Simulation summary

r²SCAN+rVV10 gives a shorted capacitor of polar (Pca21) Hf0.5Zr0.5O2 (111) between Pt(111) electrodes (6 cation planes thick, ordered alloy, fcc Pt strained to fit the film, abrupt single-domain model, polarization counted from cubic fluorite, polarized from bottom to top, with one O vacancy in the outermost layer at the top interface, one per 45 Å², neutral cell) (remark: not checked against measurements; an electrode reconstructed) a distance from the emptied site to the nearest Zr (after relaxation) of 1.99 Å, a distance from the emptied site to the nearest Pt (after relaxation) of 1.62 Å, a distance from the emptied site to the nearest O (after relaxation) of 2.20 Å and a distance from the emptied site to the nearest Hf (after relaxation) of 2.18 Å. r²SCAN-D4//ωB97X-D3(BJ) predicts that the gas-phase dissociative electron attachment e⁻ + VOBr2 → VOBr + Br⁻ (remark: not checked against measurements) has a thermochemical threshold energy at 0 K of 0.56 eV.